DFT results

In3P2As in Cm, Cm order with 39% unlike pairs; PET-OMAD-S (machine-learned potential); configurational energy relative to the ordered Cm structure containing 50% unlike pairs: 1.649 meV atom⁻¹
Ga2AlAs3 in Cm, Cm order with 44% unlike pairs; SevenNet-0 (machine-learned potential); configurational energy relative to the ordered Cm structure containing 50% unlike pairs: 0.834 meV atom⁻¹